DFT results

calcium lanthanum titanium oxide (Ca3LaTi4O12) in Pm, monoclinic
functional: r2SCAN+U
electric field gradient V_zz at La: 7.83 ×10²¹ V/m²
EFG asymmetry parameter η at the La site: 0.85
absolute value of the nuclear quadrupole coupling constant of lanthanum: 39.0 MHz
highest La NQR frequency: 7.72 MHz

intermetallic Sc4Mg3In in R-3m, rhombohedral
functional: r²SCAN
imaginary part of the interband dielectric function at 3 eV: 7.9
imaginary part of the interband dielectric function at 5 eV: 8.3